DFT results

compound  space group  case  method  result
Ti3Co2Ga3  No. 189  -  TASK  near-Fermi-level density of states (DOS, window half-width ≈ 0.2 eV) 0.432 states/eV per atom
Ta4GaAlC2(11-20) surface  No. 187  film 4.6 angstroms in thickness  DFT-r2SCAN  near-Fermi-level density of states (DOS, window half-width ≈ 0.2 eV) 0.325 states/eV per atom
La6RuSn2(10-10) surface  No. 189  film 14.5 angstroms in thickness  DFT-r2SCAN  near-Fermi-level density of states (DOS, window half-width ≈ 0.2 eV) 1.010 states/eV per atom
ScNbSi(1 0 0) surface  No. 129  film 9.6 angstroms in thickness  DFT-PBEsol  near-Fermi-level density of states (DOS, window half-width ≈ 0.2 eV) 1.119 states/eV per atom
Cs4PtO4(1 0 0) surface  No. 87  film 8.5 angstroms in thickness  rVV10  near-Fermi-level density of states (DOS, window half-width ≈ 0.2 eV) 1.304 states/eV per atom
Ta5W3(1 1 0) surface  No. 123  film 9.1 angstroms in thickness  DFT-HSE06  near-Fermi-level density of states (DOS, window half-width ≈ 0.2 eV) 0.719 states/eV per atom
CuIn6Sb2(10-10) surface  No. 189  film 6.8 angstroms in thickness  DFT-PBEsol  near-Fermi-level density of states (DOS, window half-width ≈ 0.2 eV) 0.477 states/eV per atom
Y4RuCu3  -  (110)-oriented film, thickness ≈ 7 Å, Mn substituted for the outermost Cu  DFT-HSE06  near-Fermi-level density of states (DOS, window half-width ≈ 0.2 eV) 0.588 states/eV per atom; spin polarization near E_F 0.49 %; largest local magnetic moment (spin contribution) 4.457 μB
MgTi2C  No. 160  -  DFT-PBEsol  near-Fermi-level density of states (DOS, window half-width ≈ 0.2 eV) 0.693 states/eV per atom; average Fermi velocity 2.698 10⁵ m/s; shear modulus (VRH average) 35.61 GPa; isotropic Young's modulus in the Voigt–Reuss–Hill (VRH) scheme 95.64 GPa; C11 229.5 GPa; C12 77.70 GPa
TiAlN(1 0 0) surface  No. 119  film 4.2 angstroms in thickness  DFT (LDA)  near-Fermi-level density of states (DOS, window half-width ≈ 0.2 eV) 0.830 states/eV per atom
SrAgAl2Si(0 1 0) surface  No. 44  film 6.6 angstroms in thickness  DFT-HSE06  near-Fermi-level density of states (DOS, window half-width ≈ 0.2 eV) 0.312 states/eV per atom
TiTa5W6(0 0 1) surface  No. 71  film 20.3 angstroms in thickness  vdW-DF2  near-Fermi-level density of states (DOS, window half-width ≈ 0.2 eV) 0.925 states/eV per atom